Calculated properties

The reaction MoCl5 → MoCl4* + Cl* at a full inhibitor layer of phenylphosphonic acid (bound by PhPO3H2 → PC6H6O3* + ½ H2; 4.5 per nm²) on clean TiN(100) (1.78 nm² cell) was studied in optB88-vdW//r2SCAN+rVV10 (remark: not checked against measurements; the top may be a constrained point on the way into the layer), where its TS energy relative to separated reactants equals -0.04 eV and its ΔETS, inhibited minus uninhibited surface, each at its best site equals 5.03 eV. Within transition-state theory on HSE06-D3(BJ)//r2SCAN+rVV10, the reaction Si-H* + GeCl4 → Si-GeCl3* + HCl on Si0.5Ge0.5(100)(2×1) at 1 ML H coverage (one H on each dimer atom) (1.22 nm² cell, gas at 10 Pa) (remark: r2SCAN+rVV10 missed its lab check on sticking probabilities; one random arrangement of the alloy; other bonds change too; with estimated vibrations) is found to have a log10 of the surface reaction rate constant relative to the adsorbed state, k in s⁻¹, T = 250 °C of -2.9. The reaction C4H10O3P* + H2 → BuPO3H2 + H* at a full inhibitor layer of butylphosphonic acid (bound by BuPO3H2 + OH* → PC4H10O3* + H2O; 3.4 per nm²) on OH-terminated a-MoO3 (4.1 OH/nm²) as a model for molybdenum native oxide (1.46 nm² cell) was studied in ωB97M-V//r2SCAN+rVV10 (remark: r2SCAN+rVV10 missed its lab check on layers' densities and losses; one patch of a glass that a learned potential made; the reference surface relaxed to a lower form), where its reaction energy between isolated reactants and isolated products equals 1.87 eV. Tris(dimethylamino)silane adsorbed on a full inhibitor layer of (dimethylamino)trimethylsilane (bound by SiMe3(NMe2) + H* → SiC3H9* + C2H7N; 0.7 per nm²) on methylated amorphous SiO2 with 2.8 Si-CH3/nm² and 1.4 OH/nm² (model of SiOCH) (1.45 nm² cell, gas at 10 Pa) was studied in transition-state theory on ωB97M-V//r2SCAN+rVV10 (remark: not checked against measurements; one patch of a glass that a learned potential made; the slab may have a lower form; with estimated vibrations), where its log10 of the equilibrium fractional coverage by the intact molecule at 250 °C, ignoring reactions equals -7.1. Within optB88-vdW//r2SCAN+rVV10, the reaction [C6H6N]* + MoO2Cl2 → Cl* + [C6H6N]MoO2Cl at a full inhibitor layer of aniline (bound by aniline + OH* → C6H6N* + H2O; 3.3 per nm²) on hydroxylated hexagonal La2O3(0001) (10.0 OH/nm²) (1.20 nm² cell) (remark: not checked against measurements; other bonds change too; the separated products may be too high; the slab has a lower form; the surface has many forms, and lower ones may exist) is found to have a reaction energy between isolated reactants and isolated products of -0.78 eV. Within transition-state theory on optB88-vdW//r2SCAN+rVV10, bis(tert-butylimido)bis(dimethylamido)molybdenum adsorbed on a full inhibitor layer of aniline (bound by aniline → C6H6N* + ½ H2; 2.7 per nm²), less one molecule per cell, on clean W(110) surface (1.48 nm² cell) (remark: not checked against measurements; with estimated vibrations) is found to have an Arrhenius E_des for intact molecular desorption at 250 °C of 1.24 eV, a decadic logarithm of the molecular desorption rate constant in s⁻¹ at 150 °C of 4.9, a decadic logarithm of the molecular desorption rate constant in s⁻¹ at 250 °C of 7.7 and a decadic logarithm of the molecular desorption rate constant in s⁻¹ at 350 °C of 9.6. The reaction O-H* + ZrCp(NMe2)3 → O-Zr(C5H5)(NMe2)2* + HNMe2 (ZrCp(NMe2)3 = (cyclopentadienyl)tris(dimethylamido)zirconium) at a full inhibitor layer of butanethiol (bound by BuSH + OH* → C4H9S* + H2O; 3.3 per nm²) on amorphous HfO2 with 6.7 OH/nm² (1.19 nm² cell, gas at 10 Pa) was studied in transition-state theory on ωB97M-V//r2SCAN+rVV10 (remark: not checked against measurements; a surface atom is drawn up, over an unknown barrier; from a constrained structure, not a true saddle; one patch of a glass that a learned potential made; with estimated vibrations), where its log10 of the surface reaction rate constant relative to the adsorbed state, k in s⁻¹, T = 250 °C equals -7.4. Within optB88-vdW//r2SCAN+rVV10, bis(cyclopentadienyl)dimethylhafnium adsorbed on a full inhibitor layer of trimethoxy(propyl)silane (bound by Si(nPr)(OMe)3 → SiC6H15O3* + ½ H2; 1.9 per nm²), less one molecule per cell, on clean Ru(0001) surface (1.57 nm² cell) (remark: not checked against measurements) is found to have an E_ads of the molecule (negative = bound) of -1.38 eV. Within transition-state theory on optB88-vdW//r2SCAN+rVV10 (no better than guessing on published processes), the initial uptake of methoxo(methyl)bis(methylcyclopentadienyl)hafnium with no inhibitor on Si(100)-(2×1), with one OH and one H on each dimer, and every OH on the same side of the row versus amorphous SiO2 with 4.1 OH per nm² (precursor at 10 Pa) (remark: r2SCAN+rVV10 missed its lab check on sticking probabilities; first steps on ideal surfaces, not a film's selectivity; one patch of a glass that a learned potential made; the reference surface relaxed to a lower form; the slab has a lower form; this approach missed its lab check on selectivity) is found to have a lg of the hydroxylated Si/SiO2 uptake rate ratio at 150 °C of -0.4, a lg of the hydroxylated Si/SiO2 uptake rate ratio at 250 °C of -1.8 and a lg of the hydroxylated Si/SiO2 uptake rate ratio at 350 °C of -2.8. Within r2SCAN+rVV10, MoOF4 adsorbed on a full inhibitor layer of acetylacetone (enol) (bound by Hacac + OH* → C5H7O2* + H2O; 3.6 per nm²) on amorphous Al2O3 with 7.2 OH/nm² (1.11 nm² cell) (remark: one patch of a glass that a learned potential made; the slab has a lower form) is found to have a shortest molybdenum–carbon distance, from the molecule to an inhibitor of 2.88 angstrom, a Δz of the precursor's Mo from the undisturbed layer's top heavy atom, positive above it of 0.7 angstrom and a Bader net charge of the adsorbate of -0.16 e. The reaction RuCp2 → C10H9Ru* + H* (by C-H scission, on the surface's metal atoms; RuCp2 = bis(cyclopentadienyl)ruthenium) on Mo(110) with a (2×1) overlayer of 0.5 ML O in threefold hollow sites (1.12 nm² cell) was studied in optB88-vdW//r2SCAN+rVV10 (remark: not checked against measurements), where its energy change of reaction from isolated reactants to adsorbed products equals -0.75 eV. The reaction [C6H6N]* + AlCl3 → Cl* + [C6H6N]AlCl2 at a full inhibitor layer of aniline (bound by aniline → C6H6N* + ½ H2; 5.4 per nm²), less one molecule per cell, on clean Cu(111) surface (1.48 nm² cell) was studied in optB88-vdW//r2SCAN+rVV10 (remark: not checked against measurements; a lower path may exist), where its TS energy relative to separated reactants equals 0.13 eV and its reaction barrier from the adsorbed state equals 1.16 eV. The reaction Ru(PhEt)* + H2 → Ru(PhEt)(H2) (which leaves the surface, with the co-reactant's H-H bond parted) on amorphous Si3N4 with 4.3 NH2 and 4.3 NH per nm², carrying the product of Ru(PhEt)(Et-chd) → Ru(PhEt)* + Et-chd (1.16 nm² cell) was studied in HSE06-D3(BJ)//r2SCAN+rVV10 (remark: not checked against measurements; a higher saddle may lie on the way; a lower path may exist; a spin crossing wasn't calculated; includes a rearrangement of the surface; its edge-sharing tetrahedra may be unusually reactive; its electronic state is in doubt; one patch of a glass that a learned potential made; the precursor's own reaction is doubtful; the reference surface relaxed to a lower form; the slab has a lower form; the surface rearranged as it relaxed), where its reaction barrier from the adsorbed state equals 0.58 eV. Within RPBE//r2SCAN+rVV10, the reaction Ru(PhEt)(Et-chd) → Ru(Et-chd)* + PhEt* (Ru(PhEt)(Et-chd) = (1-ethyl-1,4-cyclohexadiene)(ethylbenzene)ruthenium) on clean Co(0001) surface (1.47 nm² cell) (remark: r2SCAN+rVV10 missed its lab check on barriers; from a constrained structure, not a true saddle) is found to have a TS energy relative to separated reactants of 1.03 eV. The reaction [C2H5O]* + MoCl5 → Cl* + [C2H5O]MoCl4 at a full inhibitor layer of ethanol (bound by EtOH + OH* → C2H5O* + H2O; 4.5 per nm²) on hydroxylated m-ZrO2(-111) with 4.5 bridging OH/nm² (1.33 nm² cell) was studied in rev-vdW-DF2//r2SCAN+rVV10 (remark: not checked against measurements; in the adsorbed product the ligand only bridges to the surface), where its energy change of reaction from isolated reactants to adsorbed products equals -1.75 eV. The reaction Mo(NMe2)4 → C8H23MoN4* + H* (by C-H scission; Mo(NMe2)4 = tetrakis(dimethylamido)molybdenum) on disordered RuO2 layer on Ru(0001), with 3.8 OH per nm² (a model of ruthenium's native oxide) (1.57 nm² cell) was studied in r2SCAN+rVV10 (remark: one patch of a glass that a learned potential made), where its C–H separation at the saddle point for the bond that breaks equals 1.62 angstrom and its lower limit on the imaginary-mode wavenumber at the TS equals 452 cm-1.